Calculated properties

Compound; Space group; Case; Functional; Remark; Result
TiNbCo₆; P4/mmm, No. 123; -; SCAN; doubtful: it includes the strain energy of another functional's geometry; formation energy -0.08 eV per atom
In₆GaAlN₈; Pm, No. 6; under 9 GPa pressure; DFT (LDA); -; calculated bandgap 0.16 eV
FePtNi₂; P-6m2, No. 187; under uniaxial strain of -1.2% in the [1-100] direction; AM05; -; magnetization M 1.06 Bohr magnetons per atom
Sc₂O₂Se; I4/mmm, No. 139; under 5 GPa pressure; DFT-PBEsol; -; "lattice parameter along the a axis 3.539 Å; cell length c 11.01 Å; density 4.837 g cm⁻³; average nearest-neighbour interatomic distance 2.242 Å; shortest Sc–neighbor distance in the first coordination shell 2.041 Å; d_max from Sc to its first coordination shell 2.041 Å"